compound	symmetry	theory	remark	heat of formation [eV/atom]
In<sub>4</sub>AuAgLa<sub>2</sub>	Amm2	r2SCAN meta-GGA	-	-0.6
ordered Ba<sub>0.5</sub>Sr<sub>0.5</sub>Tl<sub>2</sub>S<sub>2</sub>	P2/m	rVV10	-	-1.2
Ti<sub>5</sub>Sc<sub>3</sub>N<sub>8</sub>	R-3m	DFT (PBEsol)	-	-2.0
Ba<sub>3</sub>SiO<sub>5</sub>	I4/mcm	rSCAN	doubtful: it includes the strain energy of another functional's geometry	-3.2
CrP<sub>2</sub>Se<sub>6</sub>	R3	r2SCAN meta-GGA	doubtful: it includes the strain energy of another functional's geometry	-0.3
ordered In<sub>0.625</sub>Al<sub>0.375</sub>P<sub>0.5</sub>Sb<sub>0.5</sub>	R3m	DFT (PBEsol)	-	-0.1
MgSrSCl<sub>2</sub>	P2/m	r²SCAN+rVV10	-	-2.3
Sc<sub>2</sub>CI<sub>2</sub>	P-3m1	DFT-LDA	doubtful: it includes the strain energy of another functional's geometry	-1.2
Y<sub>2</sub>Ti<sub>6</sub>N	P-3m1	PET-OMAD-S (machine-learned potential)	-	-0.3
InSc<sub>2</sub>Se	R3m	optB86b-vdW	doubtful: it includes the strain energy of another functional's geometry	-1.0
SnBa	P6<sub>3</sub>/mmc	r2SCAN meta-GGA	-	-0.6
RuLiO<sub>3</sub>	R-3c	r2SCAN meta-GGA	-	-1.4
Sn<sub>2</sub>Au<sub>2</sub>Mg<sub>2</sub>Sr	R-3m	DFT (PBEsol)	-	-0.5
La5Zn2Sn	I4/mcm	PET-OMat-S (machine-learned potential)	-	-0.4
Zn<sub>2</sub>PbSeTe<sub>2</sub>	P3m1	DFT (PBEsol)	-	-0.3
ZnPbTi4N2	P-6m2	rVV10	-	-0.9